Computed values

crystal; symmetry; case; functional; remark; energy of substitution [eV]
CuPt-ordered In0.5Ga0.5Sb; No. 160; Si_In defect, site fraction 1/7; PET-OMat-S (machine-learned potential); -; 0.75
monoclinic In3Al2P4As; No. 8; Pb_In defect (site 2 of 3), site fraction 1/9; PBEsol; -; 1.53
monoclinic TaNbO5; No. 6; Mo_Ta defect, site fraction 1/4; PET-OMAD-S (machine-learned potential); -; 3.43
wurtz-stannite Li2CdSnS4; -; Cl_S defect (site 2 of 3), site fraction 1/16; PBEsol+D3; doubtful: it includes the strain energy of another functional's geometry; -0.02
glaserite-type K3NaSe2O8; P-3m1; Te substituting for Se, 1 in 6; LDA; doubtful: it includes the strain energy of another functional's geometry; 0.37
trigonal ordered Ga0.75Al0.25N; No. 156; Mg_Al defect, site fraction 1/4; PET-OMat-S (machine-learned potential); -; 2.31
rhombohedral GeSiCSn; No. 160; Sb_Ge defect (3-fold site), site fraction 1/8; LDA; -; 0.94
CdHgBr2I2; P-4m2; S substituting for I, 1 in 8; MACE-MPA-0+D3(BJ) (machine-learned potential); -; 1.60
TiSn2Se6; P-3m1; Ga substituting for Sn, 1 in 8; PBE+D3(BJ); -; 0.24
cubic Laves phase CaPt2; -; Cu_Pt defect, site fraction 1/16; AM05; doubtful: it includes the strain energy of another functional's geometry; 0.90
monoclinic WMoS2Te2; No. 8; Al_Mo defect, site fraction 1/6; rVV10; -; 2.36
Hf4TiC5; C2/m; Mn substituting for Hf (site 2 of 2), 1 in 12; MACE-MPA-0 (machine-learned potential); -; 3.56
trigonal ordered Ge0.75Si0.25; No. 156; B_Si defect (site 1 of 2), site fraction 1/8; PBE; -; 0.97
orthorhombic LiSrSb; No. 62; Si_Sb defect, site fraction 1/8; PBE+D3; doubtful: it includes the strain energy of another functional's geometry; 2.35
Ge2Si5; R3m; B substituting for Si (site 3 of 10), 1 in 30; PBEsol; -; 0.67
trigonal Ge3As4; No. 159; C_As defect (site 2 of 4), site fraction 1/16; r²SCAN; -; 2.47